First-principles data

Compound	Symmetry	Functional	D(E) averaged from about 0.4 eV below to about 0.4 eV above EF [states/eV per atom]
Ta2VC3	I4/mmm	RPBE	0.432